{"compound": "reaction MoCpCl2* → MoCpCl* + Cl* on Mo(110)", "method": "harmonic transition-state theory on r²SCAN+rVV10//rev-vdW-DF2", "remark": "the same calculation in rev-vdW-DF2 missed its lab check on barriers; the saddle has no imaginary mode on a rigid slab; the saddle is mainly another motion than the bond's breaking", "log10 of the forward rate constant in s⁻¹ (200 °C)": 9.6, "log10 of the forward rate constant in s⁻¹ (300 °C)": 10.0, "log10 of the forward rate constant in s⁻¹ (400 °C)": 10.3, "log10 of the backward rate constant in s⁻¹ (300 °C, per site at unit coverages)": 3.5}
{"compound": "CCHCH2CCCHCHC* fragmentation step giving CCHCH2CC* + CHCHC* on an Ru(0001) slab", "method": "harmonic transition-state theory on RPBE//rev-vdW-DF2", "log10 of the forward rate constant in s⁻¹ (200 °C)": 1.5, "log10 of the forward rate constant in s⁻¹ (300 °C)": 3.6, "log10 of the forward rate constant in s⁻¹ (400 °C)": 5.1, "log10 of the backward rate constant in s⁻¹ (300 °C, per site at unit coverages)": 3.5}
{"compound": "reaction Ir(acac)(CO)2* + O* → Ir(acac)(CO)* + CO2* on Ir(111) precovered with 5.0 O per nm²", "system": "1.61 nm² cell, acac: acetylacetonate", "method": "harmonic transition-state theory on r²SCAN+rVV10//rev-vdW-DF2", "remark": "the same calculation in rev-vdW-DF2 missed its lab check on clean surfaces' barriers; the barrier may be too high, as the path starts above the reactants' lowest state; the barrier may be too low, as DFT didn't follow the whole path; DFT didn't follow the whole path; may be too fast, as any rise to the separated fragments isn't counted", "log10 of the forward rate constant in s⁻¹ (200 °C, per site at unit coverages)": -7.3, "log10 of the forward rate constant in s⁻¹ (300 °C, per site at unit coverages)": -4.1, "log10 of the forward rate constant in s⁻¹ (400 °C, per site at unit coverages)": -1.8}
{"compound": "SiHF3* → SiF3* + H* on Rh(111)", "method": "harmonic transition-state theory on rev-vdW-DF2", "remark": "this method missed its lab check on barriers; it probably has a faster way to split; no saddle was found on the path", "log10 of the forward rate constant in s⁻¹ (200 °C)": 12.7, "log10 of the forward rate constant in s⁻¹ (300 °C)": 12.8, "log10 of the forward rate constant in s⁻¹ (400 °C)": 12.9, "log10 of the backward rate constant in s⁻¹ (300 °C, per site at unit coverages)": 1.6, "log10 of the reaction probability per collision from the gas (300 °C)": -0.8}
{"compound": "formation of adsorbed hydrogen and nitrogen atoms from adsorbed NH on silicon-terminated hexagonal MoSi2(10-11)", "method": "harmonic transition-state theory on RPBE//rev-vdW-DF2", "log10 of the forward rate constant in s⁻¹ (200 °C)": -0.1, "log10 of the forward rate constant in s⁻¹ (300 °C)": 2.3, "log10 of the forward rate constant in s⁻¹ (400 °C)": 3.9, "log10 of the backward rate constant in s⁻¹ (300 °C, per site at unit coverages)": 6.3}